{"compound": "Cs₃KCl₄", "space_group": "#65", "system": "neutral point defect V_Cs (site 1 of 2), 32-site supercell", "method": "DFT (LDA)", "remark": "doubtful: the moment doesn't fit the electron count, so bands are partly filled on this k-mesh", "total magnetic moment per cell [μ_B]": 0.643, "maximum spin magnetic moment on a single atom [μ_B]": 0.097}
{"compound": "ZrBrCl", "system": "point defect Se_Cl in a sheet, doped with 8.33% selenium", "method": "hybrid DFT (HSE06)", "total magnetic moment per cell [μ_B]": 1, "maximum spin magnetic moment on a single atom [μ_B]": 0.498}
{"compound": "Cd₅SSe₄", "space_group": "#82", "system": "neutral point defect V_Cd (next to 1 S and 3 Se), 30-site supercell", "method": "DFT (r2SCAN)", "remark": "doubtful: the moment doesn't fit the electron count, so bands are partly filled on this k-mesh", "total magnetic moment per cell [μ_B]": 1.744, "maximum spin magnetic moment on a single atom [μ_B]": 0.263}
{"compound": "MoPt₆Ni₅", "space_group": "#65", "system": "point defect Ga_Pt (next to 2 Mo, 6 Ni and 4 Pt), substituted fraction x = 1/18", "method": "DFT-PBEsol", "remark": "doubtful", "total magnetic moment per cell [μ_B]": 4.58}
{"compound": "AuCoO₂", "space_group": "#166", "system": "neutral point defect V_Co, 28-site supercell", "method": "r2SCAN+rVV10", "total magnetic moment per cell [μ_B]": 3, "maximum spin magnetic moment on a single atom [μ_B]": 0.213}
{"compound": "Cu₂CoSnSe₄", "space_group": "#121", "system": "point defect Pb_Cu, substituted fraction x = 1/8", "method": "DFT (r2SCAN)", "remark": "doubtful", "total magnetic moment per cell [μ_B]": 0.000, "maximum spin magnetic moment on a single atom [μ_B]": 2.277}
{"compound": "K₂CoV₂O₇", "space_group": "#113", "system": "point defect F_O (next to 2 V), substituted fraction x = 1/14", "method": "DFT (r2SCAN)", "total magnetic moment per cell [μ_B]": 7, "maximum spin magnetic moment on a single atom [μ_B]": 2.499}
{"compound": "TiGeO4", "space_group": "Pmc21", "system": "N substituting for O (next to 2 Ge and 1 Ti), 1 in 16", "method": "DFT-PBEsol", "total magnetic moment per cell [μ_B]": 1, "maximum spin magnetic moment on a single atom [μ_B]": 0.625}
{"compound": "chalcopyrite CuAlS2", "space_group": "I-42d", "system": "Sn substituting for Cu, 1 in 10", "method": "CAM-B3LYP", "total magnetic moment per cell [μ_B]": 1, "maximum spin magnetic moment on a single atom [μ_B]": 0.290}
{"compound": "La₂FeSnO₆", "space_group": "#148", "system": "neutral point defect V_Sn, 40-site supercell", "method": "DFT (r2SCAN)", "remark": "not the ground state", "total magnetic moment per cell [μ_B]": 20, "maximum spin magnetic moment on a single atom [μ_B]": 4.095}
{"compound": "KTe3O6F", "space_group": "R-3", "system": "neutral F vacancy, 44-atom cell", "method": "DFT (r2SCAN)", "total magnetic moment per cell [μ_B]": 1, "maximum spin magnetic moment on a single atom [μ_B]": 0.033}
{"compound": "Bi2MnNiO6", "space_group": "P21/c", "system": "neutral F interstitial, 40-atom cell", "method": "optPBE-vdW", "total magnetic moment per cell [μ_B]": 19, "maximum spin magnetic moment on a single atom [μ_B]": 2.755}
{"compound": "gamma-H₂CdO₂", "system": "point defect Ag_Cd, substituted fraction x = 1/6", "method": "r2SCAN+D3(BJ)-ATM", "total magnetic moment per cell [μ_B]": 1, "maximum spin magnetic moment on a single atom [μ_B]": 0.483}
{"compound": "rutile SnO₂", "space_group": "#136", "system": "point defect Co_Sn, substituted fraction x = 1/8", "method": "DFT-PBEsol", "total magnetic moment per cell [μ_B]": 0.999, "maximum spin magnetic moment on a single atom [μ_B]": 0.721}
{"compound": "SrRuCoO₆", "space_group": "#149", "system": "neutral point defect Oᵢ, 27-site supercell", "method": "DFT-PBEsol", "total magnetic moment per cell [μ_B]": 2.999, "maximum spin magnetic moment on a single atom [μ_B]": 0.590}
{"compound": "La2FeAlO6", "space_group": "R-3", "system": "neutral Fe-on-Al antisite, 40-atom cell", "method": "DFT (r2SCAN)", "remark": "not the ground state", "total magnetic moment per cell [μ_B]": 25, "maximum spin magnetic moment on a single atom [μ_B]": 4.059}
{"compound": "2H-SnS₂", "system": "point defect Cr_Sn, substituted fraction x = 1/9", "method": "PBEsol+SOC", "remark": "doubtful: the moment doesn't fit the electron count, so bands are partly filled on this k-mesh", "total magnetic moment per cell [μ_B]": 2.114, "maximum spin magnetic moment on a single atom [μ_B]": 2.589, "max. abs. orbital moment on a single atom [μ_B]": 0.019}
{"compound": "WMoSSe₃", "system": "point defect In_W in a sheet, substituted fraction x = 1/6", "method": "MS0", "remark": "doubtful", "total magnetic moment per cell [μ_B]": 3}
{"compound": "Ba₂Se₃S", "space_group": "#1", "system": "point defect N_S, doped with 16.7% nitrogen", "method": "DFT (r2SCAN)", "total magnetic moment per cell [μ_B]": 1, "maximum spin magnetic moment on a single atom [μ_B]": 0.573}
{"compound": "Sc₃In₂Al₃N₈", "space_group": "#156", "system": "neutral point defect V_In (site 2 of 2), 48-site supercell", "method": "v2-sregTM", "total magnetic moment per cell [μ_B]": 2.999, "maximum spin magnetic moment on a single atom [μ_B]": 0.603}
{"compound": "Rb₂AgCoCl₆", "space_group": "#225", "system": "point defect Au_Co, substituted fraction x = 1/4", "method": "DFT-PBEsol", "remark": "doubtful", "total magnetic moment per cell [μ_B]": 0.500, "maximum spin magnetic moment on a single atom [μ_B]": 0.110}
{"compound": "SrBi₂O₄", "space_group": "#12", "system": "point defect Cd_Bi (site 1 of 2), substituted fraction x = 1/8", "method": "rVV10", "total magnetic moment per cell [μ_B]": 1, "maximum spin magnetic moment on a single atom [μ_B]": 0.435}
{"compound": "Y4AlSiNO8", "space_group": "P21/c", "system": "C substituting for N, 1 in 4", "method": "PBEsol+SOC", "total magnetic moment per cell [μ_B]": 1, "maximum spin magnetic moment on a single atom [μ_B]": 0.335, "max. abs. orbital moment on a single atom [μ_B]": 0.001}
{"compound": "Hf₂Co₁₂Si₇", "space_group": "#174", "system": "neutral point defect V_Hf (18-fold site), 42-site supercell", "method": "DFT (LDA)", "remark": "doubtful: the moment doesn't fit the electron count, so bands are partly filled on this k-mesh", "total magnetic moment per cell [μ_B]": 1.416, "maximum spin magnetic moment on a single atom [μ_B]": 0.145}
{"compound": "TlBC₄N₄", "space_group": "#15", "system": "point defect P_C, substituted fraction x = 1/16", "method": "DFT (LDA)", "total magnetic moment per cell [μ_B]": 1, "maximum spin magnetic moment on a single atom [μ_B]": 0.530}
{"compound": "3R-MoS2", "space_group": "R3m", "system": "I substituting for S (site 2 of 2), 1 in 32", "method": "vdW-DF", "total magnetic moment per cell [μ_B]": 0.995, "maximum spin magnetic moment on a single atom [μ_B]": 0.193}
{"compound": "CrV2MoO6", "space_group": "R3", "system": "Al substituting for Mo, 1 in 4", "method": "DFT (r2SCAN)", "remark": "not the ground state; doubtful", "total magnetic moment per cell [μ_B]": 19, "maximum spin magnetic moment on a single atom [μ_B]": 2.466}
{"compound": "Ba₂Hf₃O₈", "space_group": "#12", "system": "point defect P_O (site 1 of 3), substituted fraction x = 1/16", "method": "DFT (r2SCAN)", "total magnetic moment per cell [μ_B]": 1, "maximum spin magnetic moment on a single atom [μ_B]": 0.341}
{"compound": "HfAuAl", "space_group": "#216", "system": "neutral point defect Hf_Al, 48-site supercell", "method": "PBEsol+SOC", "total magnetic moment per cell [μ_B]": 0.986, "maximum spin magnetic moment on a single atom [μ_B]": 0.372, "max. abs. orbital moment on a single atom [μ_B]": 0.055}
{"compound": "Sr₃Sc₄O₉", "space_group": "#146", "system": "point defect Ca_Sc (site 2 of 4), substituted fraction x = 1/8", "method": "DFT (LDA)", "total magnetic moment per cell [μ_B]": 0.996, "maximum spin magnetic moment on a single atom [μ_B]": 0.229}
{"compound": "BaCu₂O₄", "space_group": "#88", "system": "neutral point defect V_Ba, 28-site supercell", "method": "DFT-PBEsol", "total magnetic moment per cell [μ_B]": 2.001, "maximum spin magnetic moment on a single atom [μ_B]": 0.150}
{"compound": "MgAuF5", "space_group": "P-1", "system": "Ag substituting for Mg, 1 in 4", "method": "PBEsol+U", "total magnetic moment per cell [μ_B]": 1, "maximum spin magnetic moment on a single atom [μ_B]": 0.543}